Calculated properties

When Sb1 Se3 (No. 123) is calculated with GGA-PBE, the DOS within ~0.2 eV of EF is 0.560 states/eV per atom.

We ran LDA on CoFePt2Ni4 (Pmmm) (+0.8% biaxial strain in the (001) plane) and found that its DOS within ~0.2 eV of EF is 1.341 states/eV per atom, its spin polarisation in the vicinity of the Fermi level is -59.86 %, its largest local magnetic moment (spin contribution) is 2.709 μB, its E_strain is 1.242 meV atom⁻¹ and its half-trace of the in-plane stress tensor (compression negative) is 2.455 GPa.

We ran RPBE on Mo1 N2 Nb1 (No. 194) (+3% (0001) biaxial strain, out-of-plane dimension fixed) and found that its DOS within ~0.2 eV of EF is 0.379 states/eV per atom.

When Ag3 Pt1 (No. 221) is calculated with r²SCAN, the DOS within ~0.2 eV of EF is 0.286 states/eV per atom and the mean carrier speed at the Fermi energy is 9.862 10⁵ m/s.

We ran LAK on Hf1 N2 Ti1 (No. 123) (-1% equibiaxial strain in (001)) and found that its DOS within ~0.2 eV of EF is 0.412 states/eV per atom, its mean carrier speed at the Fermi energy is 7.266 10⁵ m/s, its E_strain is 4.369 meV atom⁻¹ and its half-trace of the in-plane stress tensor (compression negative) is -6.819 GPa.

When Cd3 In2 Pt3 (No. 25) (-0.5% uniaxial deformation along [010]) is calculated with GGA-PBE, the DOS within ~0.2 eV of EF is 0.423 states/eV per atom, the E_strain is 0.119 meV atom⁻¹ and the applied uniaxial stress (σ > 0 for tension) is -0.183 GPa.

We ran r²SCAN on B2 TaRu (Pm-3m) and found that its DOS within ~0.2 eV of EF is 1.475 states/eV per atom and its mean carrier speed at the Fermi energy is 3.457 10⁵ m/s.

We ran GGA-PBE on Hf1 N4 Ti1 V2 (No. 10) (+2% equibiaxial strain in (001)) and found that its DOS within ~0.2 eV of EF is 0.543 states/eV per atom.

We ran GGA-PBEsol on C1 N3 Ti4 (No. 221) (under 7.5 GPa) and found that its DOS within ~0.2 eV of EF is 0.352 states/eV per atom.

When Hf2 Mo1 N4 Si1 (No. 99) is calculated with GGA-PBE, the DOS within ~0.2 eV of EF is 0.263 states/eV per atom.

We ran GGA-PBEsol on Sc6GaC2Bi (P4/mmm) and found that its DOS within ~0.2 eV of EF is 0.496 states/eV per atom.

We ran LAK on Al1 Sb1 (No. 123) (lattice fixed to that of SnSb) and found that its DOS within ~0.2 eV of EF is 0.491 states/eV per atom.

We ran r²SCAN on Al5 Cu2 Ir1 Ni2 (No. 8) (-1% equibiaxial strain in (001)) and found that its DOS within ~0.2 eV of EF is 0.344 states/eV per atom.

We ran r²SCAN on TaGe2 (P6222) (-1.5% biaxial strain in the (10-10) plane) and found that its DOS within ~0.2 eV of EF is 0.341 states/eV per atom, its E_strain is 9.777 meV atom⁻¹ and its half-trace of the in-plane stress tensor (compression negative) is -6.481 GPa.

We ran GGA-PBE on Ge1 Pd3 Pt1 Si3 (No. 6) and found that its DOS within ~0.2 eV of EF is 0.288 states/eV per atom.

We ran WC on Ag1 O3 Sc1 (No. 221) (lattice fixed to that of LaAgO3) (remark: doubtful) and found that its DOS within ~0.2 eV of EF is 0.222 states/eV per atom.

When As1 P1 Pd2 Sr1 (No. 107) is calculated with GGA-PBEsol, the DOS within ~0.2 eV of EF is 0.377 states/eV per atom.

We ran PBE+rVV10L on Mn1 Ni2 Zn1 (No. 47) and found that its DOS within ~0.2 eV of EF is 0.440 states/eV per atom, its mean carrier speed at the Fermi energy is 4.503 10⁵ m/s, its spin polarisation in the vicinity of the Fermi level is 3.51 % and its largest local magnetic moment (spin contribution) is 3.375 μB.

We ran r²SCAN on rock salt ZrC and found that its DOS within ~0.2 eV of EF is 0.134 states/eV per atom, its free-carrier plasma energy averaged over all directions is 3.223 eV and its direction-averaged ρλ is 32.28 10⁻¹⁶ Ω m².

When Mo1 Nb1 S3 Se1 (No. 156) (+1% uniaxial deformation along [1-100]) is calculated with GFN1-xTB (tight binding), the DOS within ~0.2 eV of EF is 0.790 states/eV per atom, the E_strain is 0.684 meV atom⁻¹ and the applied uniaxial stress (σ > 0 for tension) is 1.142 GPa.

When LaRu2Ge2 (I4/mmm) (on the lattice of LaMn2Ge2) is calculated with TPSS, the DOS within ~0.2 eV of EF is 0.717 states/eV per atom.

We ran GGA-PBEsol on O6 Os1 Tc1 (No. 123) (under 4 GPa) and found that its DOS within ~0.2 eV of EF is 0.289 states/eV per atom.

We ran revPBE on BaMnPSb (I4/mmm) (remark: doubtful) and found that its DOS within ~0.2 eV of EF is 0.355 states/eV per atom.

When B1 Re2 (No. 140) is calculated with LDA, the DOS within ~0.2 eV of EF is 0.420 states/eV per atom.